molybdenum monophosphide (MoP) [No. 187] | rVV10 | lowest Γ-point phonon frequency excluding acoustic modes (imaginary reported as negative) 381.9 cm-1